Computed values

## tetragonal CdBiO$_{2}$I (space group I4mm)
SOGGA11 results
lowest q = 0 optical phonon frequency ν$_{opt}$ (minus sign if imaginary): 34.13 cm-1

## rhombohedral rubidium hexachlorozirconate (space group R$\bar{3}$)
r2SCAN meta-GGA results
lowest q = 0 optical phonon frequency ν$_{opt}$ (minus sign if imaginary): 14.93 cm-1
relative permittivity ε$_{r}$ (electronic contribution, averaged over directions): 2.824
n$_{∞}$ (orientational average): 1.681
signed birefringence (n$_{ε}$ − n$_{ω}$): 0.000

## rhombohedral InAl$_{4}$N$_{5}$ (space group R$\bar{3}$m), -0.8% biaxial strain parallel to (0001)
DFT (PBEsol) results
lowest q = 0 optical phonon frequency ν$_{opt}$ (minus sign if imaginary): 118.9 cm-1
average κ$_{L}$ at room temperature: 20.08 W/mK
κ$_{L}$ (⊥ c, 300 K): 23.83 W/mK
c-axis phonon thermal conductivity κ$_{ph}$ at room temperature: 12.57 W/mK
orientation-averaged phonon thermal conductivity at room temperature for isotopically pure material: 20.10 W/mK

## orthorhombic hafnium dioxide (space group Pca2$_{1}$)
HSE06 hybrid DFT results
lowest q = 0 optical phonon frequency ν$_{opt}$ (minus sign if imaginary): 122.8 cm-1

## tetragonal PNO (space group P$\bar{4}$)
r2SCAN meta-GGA results
lowest q = 0 optical phonon frequency ν$_{opt}$ (minus sign if imaginary): 87.62 cm-1
average κ$_{L}$ at room temperature: 39.74 W/mK
κ$_{L}$ (⊥ c, 300 K): 43.84 W/mK
c-axis phonon thermal conductivity κ$_{ph}$ at room temperature: 31.54 W/mK
orientation-averaged phonon thermal conductivity at room temperature for isotopically pure material: 39.78 W/mK

## monoclinic RbKAuAs (space group P2$_{1}$/m), with the lattice vectors of RbKAgAs
r2SCAN meta-GGA results
lowest q = 0 optical phonon frequency ν$_{opt}$ (minus sign if imaginary): 43.86 cm-1

## AlB3As4 (space group R3m), at 4 GPa
r2SCAN meta-GGA results
lowest q = 0 optical phonon frequency ν$_{opt}$ (minus sign if imaginary): 73.63 cm-1

## hexagonal NbIrCo (space group P6$_{3}$/mmc), ε_[11$\bar{2}$0] = +1.2%, uniaxial
r2SCAN meta-GGA results
lowest q = 0 optical phonon frequency ν$_{opt}$ (minus sign if imaginary): 102.6 cm-1

## hexagonal Rb$_{2}$Ag$_{2}$SeTe (space group P$\bar{6}$m2), -1% biaxial strain parallel to (10$\bar{1}$0)
HSE06 hybrid DFT results
lowest q = 0 optical phonon frequency ν$_{opt}$ (minus sign if imaginary): 37.62 cm-1

## monoclinic InBiO$_{4}$ (space group P2/c), +3% biaxial strain parallel to (001)
DFT (PBEsol) results
lowest q = 0 optical phonon frequency ν$_{opt}$ (minus sign if imaginary): 99.02 cm-1

## Ta$_{2}$GaC MAX phase, +2.4% biaxial strain parallel to (0001)
r2SCAN meta-GGA results
lowest q = 0 optical phonon frequency ν$_{opt}$ (minus sign if imaginary): 64.59 cm-1

## NaKH2 (space group R3m)
vdW-DF results
lowest q = 0 optical phonon frequency ν$_{opt}$ (minus sign if imaginary): 83.42 cm-1